First-principles data

We ran DFT (r2SCAN) on 51.5Al₂O₃·28.8ZrO₂·19.7SiO₂ glass (remark: a learned potential made the glass) and found that its total dielectric constant (electronic + ionic) is 9.85.
When Hf₀.₆₃Zr₀.₁₆Sc₀.₁₄Y₀.₀₇O₁.₅₄₈N₀.₂₃₁ glass is calculated with DFT (r2SCAN) (remark: a learned potential made the glass), the total dielectric constant (electronic + ionic) is 20.6.